First-principles data

According to transition-state theory on HSE06-D3(BJ)//r²SCAN+rVV10, the reaction Zn-O-H* + Sn(NMe2)4 → Zn-O-Sn(NMe2)3* + HNMe2 (next cycle's ligand exchange; following O-H* + ZnMe2 → O-ZnMe* + CH4 and then O-ZnMe* + H2O → O-Zn(OH)* + CH4; the grafted Zn is bonded to one O and one OH of the surface) on α-cristobalite SiO$_2$(101) at a hydroxyl coverage of 4.9 nm⁻² (one OH per silanol Si) (calculated in a cell of 1.63 square nanometers) (remark: r2SCAN+rVV10 missed its lab check on barriers; the barrier may be largely the molecule's release from another site; the products lie above the transition state) has a log10 k for the surface reaction of the adsorbed reactant (k in s⁻¹, 100 °C) of 7.6, a log10 k for the surface reaction of the adsorbed reactant (k in s⁻¹, 200 °C) of 8.6, a log10 k for the surface reaction of the adsorbed reactant (k in s⁻¹, 300 °C) of 9.2 and a log10 k for the surface reaction of the adsorbed reactant (k in s⁻¹, 400 °C) of 9.7.